Formula  Symmetry  System  Functional  Remark  Result  expt.
Ti2O  -  (10-10) film, about 10 Å thick, with Ag for the outermost Ti  PW91  -  DOS within ~0.2 eV of E_F 0.745 states/eV per atom  -
LiC  Immm  -  HSE06@PBE  -  computed E_g^dir 4.706 eV  -
Ba2CaF6  P-3m1  (11-20) surface plane, thickness t = 6.3 Å  PET-MAD-S 1.6 (machine-learned potential)  -  surface formation energy 0.51 J m⁻²  -
WMoSi4  -  (100)-oriented slab, ~9 Å thick ({110} of the parent tetragonal lattice)  GGA-PBE  -  DOS within ~0.2 eV of E_F 0.479 states/eV per atom  -
InGaSe2  R3m  neutral interstitial In, biaxial ε_∥ = -1.6%, (0001) plane in the ordered lattice's basis, cell size 28 atoms, μ_i at pure-element values  rev-vdW-DF2  doubtful: it includes the strain energy of another functional's geometry  energy of formation 2.38 eV  -
TaSeSI2  -  nanosheet  PBE0@PBE  -  ionization potential 5.70 eV  -
Ta3NbP4  C2  -  GGA-PBEsol  -  V/N 15.5 Å3/atom  -
Al5P3Sb2  I-4m2  (100) surface plane, thickness t = 6.1 Å  GGA-PBEsol  -  surface formation energy 0.81 J m⁻²  -
ScAl5N6  P31m  -  mBJ  doubtful  harmonic mean of the directional hole effective masses 1.605 m₀  -
Zr4GeSb7  Pm  neutral Sb interstitial, 24-atom cell  GGA-PBEsol  -  DOS within ~0.4 eV of E_F 0.405 states/eV per atom  -
CoCu  P4/mmm  -  LDA  -  net magnetization 0.79 μB per atom  -
CoNbO4  C2/m  -  GGA-PBEsol  -  minimum atomic pair distance r_min 1.789 Å  -
CsKAgBiI5Br  Imm2  -  PET-OMAD-S (machine-learned potential)  doubtful: the cell and its end members may not have kept one structure  mixing enthalpy with respect to F-43m CsKAgBiBr6 and F-43m CsKAgBiI6 -0.076 meV atom⁻¹  -
β-Nb3Br8  -  nanosheet, 2 monolayers  PBE+D3(BJ)  -  energy of cleavage 0.34 J m⁻²  -
rock-salt AgCl  Fm-3m  (001) surface plane, thickness t = 8.4 Å  GGA-PBEsol  -  ionization potential 5.35 eV  AgCl (Fm-3m): ionisation energy 6 eV (photoemission threshold)
TiSnS4  Imma  (110) surface plane, thickness t = 12.5 Å  RPBE  -  computed bandgap energy 0.56 eV  -
B2 NiAl  Pm-3m  (110) surface, 10.2 Å film  r²SCAN  -  DOS within ~0.2 eV of E_F 0.487 states/eV per atom  -
WMo3Co4  P-6m2  Pt-on-Co substitution (next to 6 Co, 3 Mo and 3 W), dopant: Pt, 25%  GGA-PBEsol  doubtful  DOS within ~0.4 eV of E_F 1.090 states/eV per atom; net μ_spin per cell 1.091 μ_B; largest local spin magnetic moment μ_spin 0.480 μ_B  -
TaNb2C3  I4/mmm  (001) surface plane, thickness t = 20.0 Å  LDA  doubtful: it includes the strain energy of another functional's geometry  surface formation energy 1.81 J m⁻²  -
CuAlHfTiO6  R3  -  GGA-PBE  doubtful  conduction-band effective mass 4.28 m₀  -
ferroelectric orthorhombic HfO2  -  neutral O vacancy (3-fold site), 24-site supercell, μ_O at the O-rich limit  SevenNet-0+D3(BJ) (machine-learned potential)  -  energy of formation 7.41 eV  -
WTiN2  P-3m1  neutral N vacancy, cell size N_atoms = 36  GGA-PBEsol  -  DOS within ~0.4 eV of E_F 0.357 states/eV per atom  -
SnGe2N4  R3m  Ga substituting for Ge (4-fold site), 1 in 8  GGA-PBEsol  -  net μ_spin per cell 0.999 μ_B; largest local spin magnetic moment μ_spin 0.076 μ_B  -
hcp Ag  -  (0001) surface plane, thickness t = 11.8 Å  LDA  -  workfunction 4.96 eV  Ag (Fm-3m): work function 4.64 eV